Computed values

crystal & space group & case & theory & result \\
\hline
CoY3Te & P2_1/m & [010], [100] shear strain component = +1.5% & HSE12s & theoretical energy band gap 0.00 eV \\
Ni2GeSi & P21/m & -2% biaxial strain in the (001) plane & PBEsol & density of electronic states g(E) within roughly 0.2 eV on either side of the Fermi level 0.301 states/eV per atom; strain-induced change in total energy 9.465 meV per atom; mean in-plane normal stress in the tension-positive convention -5.991 GPa \\